Calculated properties

optB88-vdW//r²SCAN+rVV10 run on a-HfO2 (6.7 OH/nm²), reaction Hf(NMe2)4 → HfC8H24N4(H)* (in which the surface's O-H bond parts, with what it took from the surface in brackets; Hf(NMe2)4 = tetrakis(dimethylamido)hafnium) at a full inhibitor layer of 1-octanethiol (bound by OctSH + OH* → C8H17S* + H2O; 4.2 per nm²), supercell area of 1.19 nm² (remark: not checked against measurements; from a constrained structure, not a true saddle; one patch of a glass that a learned potential made) finished: ΔE_TS (vs. separated reactants) = 3.16 eV, activation barrier relative to the adsorbed state = 4.07 eV